{"formula": "monoclinic NbAlO4", "xc": "r2SCAN", "mass per unit volume [g/cc]": 4.33, "decomposition energy (negative if stable) [meV per atom]": -27, "E_coh [eV/atom]": 6.66}
{"formula": "tetragonal Ir2GdGe2", "sg": "P4/nmm", "xc": "r2SCAN", "mass per unit volume [g/cc]": 12.76, "decomposition energy (negative if stable) [meV per atom]": -19, "E_coh [eV/atom]": 6.03, "D(EF) [per eV per atom]": 0.47}
{"formula": "trigonal Mg5Ni4O9H3F3", "sg": "P3m1", "xc": "r2SCAN+U", "average volume per atom [Å³/atom]": 10}
{"formula": "rhombohedral AgAsF6", "sg": "R-3m", "xc": "HSE06", "calculated min. direct gap [eV]": 4.82}